Calculated properties

With transition-state theory on ωB97M-V//r2SCAN+rVV10, we obtain for tricarbonyl(cycloheptatriene)molybdenum adsorbed on a full inhibitor layer of acetic acid (bound by AcOH + NH2* → C2H3O2* + NH3; 4.3 per nm²), less one molecule per cell, on amorphous Si3N4 surface with 4.3 NH2 nm⁻² and 4.3 NH nm⁻² (1.16 nm² of surface per supercell) (remark: not checked against measurements; one patch of a glass that a learned potential made; the slab has a lower form; with estimated vibrations) an Arrhenius activation energy for molecular desorption (250 °C) of 0.84 eV, a log10[k_des,mol (s⁻¹)] at 150 °C of 7.9, a log10[k_des,mol (s⁻¹)] at 250 °C of 9.8 and a log10[k_des,mol (s⁻¹)] at 350 °C of 11.1.
With transition-state theory on rev-vdW-DF2//r2SCAN+rVV10, we obtain for tricarbonyl(trimethylenemethane)ruthenium adsorbed on a full inhibitor layer of aniline (bound by aniline → C6H6N* + ½ H2; 1.9 per nm²) on clean Ru(0001) (1.57 nm² of surface per supercell) (remark: not checked against measurements; with estimated vibrations) an Arrhenius activation energy for molecular desorption (250 °C) of 3.36 eV, a log10[k_des,mol (s⁻¹)] at 150 °C of -21.8, a log10[k_des,mol (s⁻¹)] at 250 °C of -14.1 and a log10[k_des,mol (s⁻¹)] at 350 °C of -9.0.
Calculations on tricarbonyl(trimethylenemethane)ruthenium adsorbed on a full inhibitor layer of trimethoxy(phenyl)silane (bound by SiPh(OMe)3 + H* → SiC8H11O2* + CH4O; 2.1 per nm²), less one molecule per cell, on amorphous SiO2 with 4.1 OH per nm² (1.45 nm² cell) with transition-state theory on rev-vdW-DF2//r2SCAN+rVV10 (remark: not checked against measurements; one patch of a glass that a learned potential made; the reference layer relaxed to a lower form; the slab has a lower form; with estimated vibrations) yield an Arrhenius activation energy for molecular desorption (250 °C) of 0.57 eV, a log10[k_des,mol (s⁻¹)] at 150 °C of 10.7, a log10[k_des,mol (s⁻¹)] at 250 °C of 12.1 and a log10[k_des,mol (s⁻¹)] at 350 °C of 12.9.
With transition-state theory on rev-vdW-DF2//r2SCAN+rVV10, we obtain for MoO2Cl2 adsorbed on a full inhibitor layer of HCOOH (bound by HCOOH → CHO2* + ½ H2; 5.6 per nm²), less one molecule per cell, on bare TiN(100) (1.78 nm² cell) (remark: not checked against measurements; with estimated vibrations) an Arrhenius activation energy for molecular desorption (400 °C) of 1.52 eV, a log10[k_des,mol (s⁻¹)] at 250 °C of 4.4, a log10[k_des,mol (s⁻¹)] at 400 °C of 7.7 and a log10[k_des,mol (s⁻¹)] at 550 °C of 9.8.